B3LYP-D4/C-PCM gives the aqueous cleavage of the Si-Si bond of Si(OH)-Si across the dimer of a nine-atom cage cut from Si(100) and capped with H (a cluster model of silicon) by water (microsolvated by 3 additional waters, in pure water, direct adduct-free channel) (remark: this method missed its lab check; a lower path may exist) a free-energy increase ΔG at 25 °C between the two states identified by ωB97M-V as setting the barrier of 88.0 kJ mol⁻¹.
B3LYP-D4/C-PCM predicts that the aqueous Si(SiH3)3–Cl + F⁻ reaction (Si–Cl scission, cluster model of Si after halogen etching) (3 added explicit waters, c(etchant) = 1 mol/L, along the associative path) (remark: this method missed its lab check; rough, as its top isn't a saddle) has a free-energy increase ΔG at 25 °C between the two states identified by ωB97M-V as setting the barrier of 34.2 kJ mol⁻¹.
B3LYP-D4/C-PCM predicts that acid hydrolysis of the In–P bond in the InP cluster model InCl2(H2O)-PH2 by aqueous H3O⁺ (hydrolytic pathway, 1 M etchant, 3 added explicit waters) (remark: this method missed its lab check; the metal has fewer neighbors than in many solids, so may react far more easily than its film; the metal may hold too few waters; ωB97M-V's barriers on metals are below measured ones) has a free-energy increase ΔG at 25 °C between the two states identified by ωB97M-V as setting the barrier of 63.9 kJ mol⁻¹.
B3LYP-D4/C-PCM predicts that Si–C bond cleavage in the SiC or SiCO cluster model Si(OH)3-CH2SiH3 by HF2⁻ in aqueous solution (4 added explicit waters, c(etchant) = 1 mol/L, along the associative path) (remark: this method missed its lab check) has a free-energy increase ΔG at 25 °C between the two states identified by ωB97M-V as setting the barrier of 158.8 kJ mol⁻¹.
B3LYP-D4/C-PCM gives the aqueous oxidation of the Si-Si bond of Si(SiH3)F2-SiH3 (a cluster model of silicon) by H2O2 with F⁻ (3 more explicit waters, c(etchant) = 1 mol/L, etchant preassembled, oxidation in multiple steps) (remark: this method missed its lab check) a free-energy increase ΔG at 25 °C between the two states identified by ωB97M-V as setting the barrier of 32.5 kJ mol⁻¹.
B3LYP-D4/C-PCM predicts that aqueous-phase F⁻-induced B–O cleavage of the borosilicate glass model B(OH)F–OSi(OH)3 (3 added explicit waters, c(etchant) = 1 mol/L, along the associative path) (remark: this method missed its lab check; rough, as its top isn't a saddle) has a free-energy increase ΔG at 25 °C between the two states identified by ωB97M-V as setting the barrier of 92.5 kJ mol⁻¹.
B3LYP-D4/C-PCM predicts that the Si-Si bond-breaking attack of OH⁻(aq) on the SiH2(OH)-SiH(SiH3)2 cluster model of silicon (adduct-free direct pathway, 1 M etchant, 3 added explicit waters) (remark: this method missed its lab check) has a free-energy increase ΔG at 25 °C between the two states identified by ωB97M-V as setting the barrier of 82.6 kJ mol⁻¹.
B3LYP-D4/C-PCM gives the aqueous cleavage of the Si-O bond of Si(OSi(OH)3)(OH)2-OSi(OH)3 (a cluster model of SiO2) by HF with H3O⁺ (3 extra explicit H2O, [preassociated etchant] = 1 M, associative mechanism) (remark: this method missed its lab check) a free-energy increase ΔG at 25 °C between the two states identified by ωB97M-V as setting the barrier of 47.3 kJ mol⁻¹.